Simulation summary

| Crystal | Symmetry | System | Functional | Remark | E<sub>form</sub> [eV] |
|---|---|---|---|---|---|
| orthorhombic Co<sub>3</sub>RuSi<sub>8</sub> | Fmmm | neutral Ru-on-Si antisite, 24-atom supercell, referenced to the pure elements | BEEF-vdW | doubtful: it includes the strain energy of another functional's geometry | 0.73 |
| CoIn8 | P31m | neutral In vacancy (next to 9 In), 27-atom cell, In-rich | DFT (r2SCAN) | - | 0.99 |
| orthorhombic Sn<sub>5</sub>Rh<sub>4</sub> | Fmmm | neutral vacant Rh site (site 3 of 3), Rh-rich case, periodic cell with 36 atoms | MACE-MPA-0 (machine-learned potential) | - | 0.97 |
| rhombohedral Ti<sub>3</sub>LiO<sub>6</sub> | R3 | neutral Li-on-Ti antisite (site 3 of 3), 40-atom supercell, referenced to the pure elements | DFT (PBEsol) | - | 0.77 |
| tetragonal PdLaGeP | P4/nmm | neutral vacant P site, 32-atom supercell, referenced to the pure elements | DFT (PBEsol) | - | 1.40 |
| Rh7Ga | Fm-3m | neutral Rh vacancy (next to 12 Rh), 32-atom cell, Ga-rich | DFT (r2SCAN) | - | 1.99 |
| tetragonal Ga<sub>2</sub>AgSc<sub>2</sub> | P4/mbm | neutral vacant Ga site, 30-atom supercell, referenced to the pure elements | DFT (PBEsol) | - | 1.93 |
| Be3Nb | R-3m | neutral Nb vacancy (16-fold site), 48-atom cell, Nb-rich | DFT (r2SCAN) | - | 3.87 |
| Ga2Al3N2P3 | P1 | neutral P vacancy (site 1 of 3), 30-atom cell, from the pure elements | hybrid DFT (HSE06) | doubtful: it includes the strain energy of another functional's geometry | 3.26 |
| rhombohedral Nb<sub>2</sub>HfTi<sub>2</sub>C<sub>5</sub> | R3m | neutral Nb-on-Ti antisite (site 2 of 2), 40-atom supercell, referenced to the pure elements | PET-OMAD-S (machine-learned potential) | - | 0.41 |
| SnCl2 | C2/m | neutral Sn vacancy (5-fold site), 27-atom cell, Cl-rich | r2SCAN+rVV10 | - | -2.72 |
| hexagonal NbTiGe | P-62m | neutral vacant Ge site (9-fold site), 27-atom supercell, referenced to the pure elements | DFT (r2SCAN) | - | 3.21 |
| TiNb2Cu | P4mm | neutral Ti-on-Nb antisite (next to 2 Cu, 8 Nb and 4 Ti), 32-atom cell, from the pure elements | DFT (r2SCAN) | - | 0.16 |
| Ti2V5W5 | P3m1 | neutral Ti vacancy (14-fold site), 36-atom cell, from the pure elements | r2SCAN-L | doubtful: it includes the strain energy of another functional's geometry | 3.05 |
| monoclinic Cd<sub>2</sub>Rb<sub>2</sub>SSe<sub>2</sub> | C2/m | neutral S-on-Se antisite, 28-atom supercell, referenced to the pure elements | DFT (PBEsol) | - | -0.02 |
| tetragonal Ni<sub>9</sub>SiSb<sub>2</sub> | P4/mmm | neutral Ni-on-Sb antisite, 48-atom supercell, referenced to the pure elements | DFT (r2SCAN) | - | 0.57 |